Computed values

According to r2SCAN+D4, ScSbTe3 (space group No. 62) has a binding energy E_b between chains of 400 meV/Å and a binding energy per unit chain length with the dispersion term omitted of 225 meV/Å.